DFT results

* Cd2Zn3S2Se3 [Imm2], +1.5% biaxial strain in the (001) plane, other dimensions held: RS-DDH calculated smallest direct gap 2.016 eV
* ScIn2AlN4 [R3m], +2% biaxial strain in the (0001) plane: r²SCAN energy relative to the unstrained cell 12.58 meV/atom, mean in-plane stress, positive in tension 8.973 GPa
* V5Ge [Cmmm]: LDA (VWN) density of states within about 0.2 eV of the Fermi level 0.962 states/eV per atom
* ordered Si1.5Ge1.5N4 [R-3m]: r²SCAN hole mass (harmonic mean over directions) 0.645 m_e
* ZnAg3La4 [P4/mmm], at p = 8 GPa: GGA-PBEsol density of states within about 0.2 eV of the Fermi level 0.982 states/eV per atom
* Al2NP [P3m1]: r²SCAN formation energy -0.9 eV/atom
* LuO2 [Immm]: r²SCAN density 9.007 g/cm³, mean distance to the nearest neighbour 1.952 Å, lattice constant a 3.358 Å, lattice constant b 4.206 Å, lattice constant c 10.81 Å, mean distance from the Lu site to its 8 nearest neighbours 2.334 Å
* Li2YO6I [R-3]: mBJ electron effective mass 0.92 m_e
* PdRhY2 [Fm-3m]: r²SCAN electron-phonon coupling constant λ 0.220, electrons' mean free path at 300 K 14.16 nm
* Sn2CoI6 [C2/m]: rVV10 shear modulus (Hill average) 6.22 GPa, Young's modulus (Hill average) 16.65 GPa, largest spin moment on one atom 2.378 μB, Poisson's ratio (Hill average) 0.339
* LiNbO3-type ZnTiO3 [R3c]: GGA-PBEsol calculated smallest direct gap 2.925 eV [measured: ZnTiO3 (R-3): band gap = 3.1 eV]
* ZrGa2 [Cmcm]: DFT-LDA (remark: doubtful: it includes the strain energy of another functional's geometry) formation energy -0.5 eV/atom